DFT results

At the r²SCAN level, O7Sr3W2 (space group I4/mmm) shows a density ρ of 7.56 g/cc, a decomposition energy (negative if stable) of 168 meV atom⁻¹, a crystal binding energy relative to isolated atoms of 6.08 eV atom⁻¹ and a density of states at the Fermi level of 0.33 per eV per atom.

According to the Boltzmann equation for a metal (on r2SCAN's electron-phonon coupling, with PBEsol's spin-orbit correction), dihafnium nitride (space group P-3m1) (spin-orbit: if heavy) has a ρ_ph(300 K) of 42.45 micro-ohm cm, a phonon-limited resistivity at 300 K along the most conductive direction (r2SCAN, with any spin-orbit correction) of 38.51 micro-ohm cm, a resistivity anisotropy ρ_max/ρ_min (r2SCAN, with any spin-orbit correction) of 1.16, an electron MFP at 300 K (r²SCAN, incl. SOC correction if any) of 3.2 nm, an electron transport relaxation time τ_tr at 300 K (Drude model, r2SCAN, incl. any SOC correction) of 6.7 fs and a r2SCAN square-wire resistivity ρ (w = 8 nm, T = 300 K, any SOC correction included) of 50.1 micro-ohm cm.

At the r²SCAN level, NaZnGa3As2Se2 (space group P3m1) shows an elastic shear modulus of 30 GPa and a Young's modulus E of 76 GPa.

At the r2SCAN+U level, BO4W (space group I4_1/amd) (temperature: 300) shows a four-phonon contribution to the total scattering rate of heat-carrying phonons at 300 K (BTE, r2SCAN+U) of 3.0 % and a MFP above which phonons contribute half of κ_L at 300 K from the Boltzmann transport equation with r²SCAN+U of 145.4 nm.